Computed values

At the DFT-PBE level, S₅Ta₂ [Pbam] shows a ΔEf of -0.68 eV/atom.